optB88-vdW//rev-vdW-DF2 run on chd adsorbed on Rh(111) precovered with 1.9 acac per nm², 1.57 nm² cell, acac: acetylacetonate, chd: 1,3-cyclohexadiene (remark: the same calculation in rev-vdW-DF2 missed its lab check on clean surfaces) finished: energy of adsorption (negative = exothermic) = -1.97 eV
a collision-limit estimate on r2SCAN-D4//PBE0-D3(BJ) run on the gas-phase reaction BBr3(NH3) → BBr3 + NH3 (remark: not checked against measurements) finished: common logarithm of an upper bound on the high-pressure-limit rate constant in s⁻¹ at 200 °C = 6.1, common logarithm of an upper bound on the high-pressure-limit rate constant in s⁻¹ at 300 °C = 8.1, common logarithm of an upper bound on the high-pressure-limit rate constant in s⁻¹ at 400 °C = 9.6
PBEsol run on O_i in an Pt(111)/a-Al2O3/Pt(111) stack, 1.5 Å from the electrode's outer plane at interface 2, 9.9×10¹³ per cm² (remark: one site in one model; includes a wider rearrangement of the stack; only its sign was checked against measurements) finished: ΔΦB,n (> 0 when the effective work function increases) = 0.02 eV
HISS run on AlN, vacancy on the aluminum sublattice neighboring an yttrium-on-aluminum substitution, net spin 2 μB at charge +1 and 3 μB at charge 0, in a metastable form at charge 0 (remark: the same atoms are lower as another defect; a lower electronic state was found; such values missed their lab check) finished: vertical emission energy for radiative electron capture at charge state +1 = 1.48 eV, E_abs for electron photoemission to the conduction band from q = 0 (vertical) = 4.07 eV, vertical transition energy for radiative hole capture, initial charge state 0 = 2.54 eV, vertical excitation energy from the VBM to the defect level, initial charge state +1 = 5.14 eV
r2SCAN run on amorphous In-Ga oxide (In:Ga = 2:1), O atom (bonded to 3 In and 1 Ga at 1.90 to 2.44 Å), defect-free, quenched sample 1 (remark: such values missed their lab check; a learned potential made the glass) finished: nuclear quadrupole coupling constant C_Q of ¹⁷O = -2.63 MHz, η (EFG) = 0.88
HSE06 on r2SCAN geometries run on amorphous InGaZnO4, O atom (bonded to 2 Ga and 1 Zn; 2.74 Å from the defect) at an O vacancy holding one H (charge -1; as H on metal; the missing O was bonded to 1 In and 2 Ga; nearest metals Ga at 1.5 Å, Zn at 1.6 Å, Zn at 2.3 Å, Ga at 2.5 Å and Ga at 3.0 Å) (remark: such values missed their lab check; a learned potential made the glass; metals trap two of the electrons, and in HSE06 such forms are almost never as stable as charge +1) finished: nuclear quadrupole coupling constant C_Q of ¹⁷O = 4.27 MHz
PBEsol on HSE06 geometries run on beta-Si3N4 (P63/m, #176), gold-on-silicon substitution, charge +1, spin 1, about C1 symmetry, nucleus: Au with 4 N at 1.94 to 2.14 Å, part of the defect, 1.94 Å from the atom with the most spin finished: Voronoi spin population of the atom = 0.352 electrons
r2SCAN + T-matrix and Boltzmann transport run on 4H-SiC (P63mc), interstitial O, 4H polytype, neutral, 1e20 defects/cm³, 300 K, relaxation-time approximation (remark: this method missed its lab check; rough, as an atom is too loosely held to be harmonic; its structure depends on the supercell's size) finished: vibrational frequency below which modes carry 50% of the phonon heat flux = 4.1 THz, phonon MFP Λ at κ_cum/κL = 50% = 860 nm
LDA run on an antiparallel bilayer of SnS2 sliding from AbC AcB to AbC BaC stacking, sites lettered from the bottom, anions in capitals (remark: the same calculation in r2SCAN+rVV10 missed its lab check) finished: shear domain wall thickness in the FK model = 3.21 nm
r2SCAN run on amorphous multicomponent oxide with In, Ga and Zn cations in a mole ratio of 1:3:2, Ga atom (bonded to 4 O; 3.42 Å from the defect) at an O vacancy (charge +2; the missing O was bonded to 3 Ga; nearest metals Ga at 1.7 Å, Ga at 1.9 Å, Zn at 3.1 Å, Zn at 3.3 Å and Ga at 3.4 Å) (remark: such values missed their lab check; a learned potential made the glass; includes a lasting rearrangement of the glass) finished: nuclear quadrupole coupling constant C_Q of ⁷¹Ga = -10.6 MHz, η (EFG) = 0.86
RPBE + transition-state theory with a kT/h prefactor run on regular Si-O bond near the boundary between an amorphous SiO2 layer and its amorphous InGaZnO4 underlayer (model 2), 2.1 Å into the amorphous SiO2 from interface 1, total charge 0, reaction: Si-O + HCl → Si-Cl + H-O (remark: one path at one site in one model; may include a change elsewhere in the stack; not checked against measurements) finished: log10 of the ZPE-corrected forward rate constant in s⁻¹ at 125 °C = -3.9, log10 of the ZPE-corrected forward rate constant in s⁻¹ at 400 °C = 3.2, log10(k_rev/s⁻¹) with zero-point energy correction at 125 °C = 7.9, log10(k_rev/s⁻¹) with zero-point energy correction at 400 °C = 10.2
r2SCAN-D4//ωB97X-D3(BJ) run on gaseous ZrCl(OMe), name: chloro(methoxo)zirconium (remark: not checked against measurements; a ground state's spin is unsure) finished: adiabatic IP = 6.41 eV, EA_vert = 0.74 eV, adiabatic EA = 0.77 eV